Task: estimate the r2SCAN meta-GGA result for a (10-10)-oriented surface of cadmoselite (cadmium selenide) (11.2 Å film).
Answer: electron affinity 4.4 eV
Measurements on CdSe (hexagonal, P63mc) find an electron affinity of 4.95 eV.

Q: What does r2SCAN meta-GGA give for the (110) surface of Ba3Mg4La in P4/mmm (14.6 Å film)?
A: The work function is 2.6 eV.

Task: estimate the HSE06 hybrid DFT result for a neutral native Pb interstitial (Pb(i)) in monoclinic Pb2Ti4O9F2 in C2/m (34-atom cell, from the pure elements) (remark: doubtful: it includes the strain energy of another functional's geometry).
Answer: defect formation energy 6.1 eV

Q: What does optB88-vdW give for a neutral H vacancy (site 1 of 2) in ZnP2O4H4 in Pmma (44-atom cell, from the pure elements) (remark: doubtful: it includes the strain energy of another functional's geometry)?
A: The defect formation energy is 1.6 eV.

Q: What does DFT (PBEsol) give for a (10-10)-oriented surface of trigonal Rh2Ni in P-3m1 (6.8 Å film)?
A: The net moment is 0.3 μB/atom.

Task: estimate the DFT (PBEsol) result for a neutral Ga interstitial in In3GaN4 in I-42m (32-atom cell, from the pure elements).
Answer: defect formation energy 5.1 eV

Q: What does PET-MAD-S 1.6+D3(BJ) (machine-learned potential) give for HgS in C2?
A: The shear modulus (Hill average) is 13.95 GPa, the Young's modulus (Hill average) is 35.85 GPa and the Poisson's ratio (Hill average) is 0.285.

Q: What does r2SCAN meta-GGA give for a (110)-oriented surface of tetragonal Cs5HF4 in I4/m (20.1 Å film)?
A: The ionization energy is 3.1 eV.